Computed values

a single W adatom on Cu(100) with Ga in a quarter of its top layer was studied in RPBE (remark: not checked against measurements; the adatom is metastable, as it's lower once it enters or rearranges the surface; functionals disagree on its spin; the added element's arrangement is assumed), where its adatom migration barrier for hopping in the most favorable direction equals 0.685 eV and its Ea for exchange with a surface atom equals 0.250 eV.